{"compound": "scheelite AsErO4", "method": "PBEsol", "density [g/cm³]": 7.436, "mean distance to the nearest neighbour [Å]": 1.811, "lattice constant a [Å]": 4.975, "lattice constant c [Å]": 11.05, "mean distance from the Er site to its 8 nearest neighbours [Å]": 2.338}
{"compound": "tetragonal La-Ir-Ga-Sn compound La2Ir4GaSn3", "space_group": "P-4m2, tetragonal", "method": "HSE06", "density of states within about 0.2 eV of the Fermi level [states/eV per atom]": 0.555}
{"compound": "antifluorite GeMg2", "space_group": "Fm-3m, cubic", "system": "under uniaxial strain of +1% in the [001] direction", "method": "PBEsol", "volume [Å³/atom]": 22}
{"compound": "monoclinic HfZrVS6 (hafnium zirconium vanadium sulfide)", "space_group": "Cm, monoclinic", "system": "AFM, alternating (010) planes", "method": "rVV10", "net moment [μB/atom]": 0.0}